Calculated properties

NaCl-type indium phosphide, Ta substituting for In, substituted fraction x = 1/16; SCAN+rVV10; density of states within about 0.4 eV of the Fermi level: 0.365 states/eV per atom
InGaSn2 in P4/mmm, Cd substituting for Ga, 1 in 8; r2SCAN+D3(BJ)-ATM (remark: doubtful: the cells may differ in a second way, such as a distortion that only some of them made, so their differences needn't come from the stated change); density of states within about 0.4 eV of the Fermi level: 0.443 states/eV per atom